## Cu-Pd-Sn compound CuPdSn8 (space group C222)
SCAN results
remark: doubtful: it includes the strain energy of another functional's geometry
ΔH_mix relative to CuSn4 (Ccce) and PdSn4 (Ccce): 0.221 meV/atom